Simulation summary

| Crystal | Space group | Theory | Result |
|---|---|---|---|
| melilite-type Na2LiBe2F7 | - | r2SCAN+rVV10 | ρ_calc 2.54 g/cm3; formation energy ΔE_cp relative to the most competing phases 8 meV atom⁻¹; E_coh 4.82 eV/atom |
| NbAu3 | I4/mmm, no. 139 | r2SCAN+rVV10 | ρ_calc 16.54 g/cm3; formation energy ΔE_cp relative to the most competing phases 89 meV atom⁻¹; E_coh 4.60 eV/atom; density of states at the Fermi level 0.41 per eV per atom |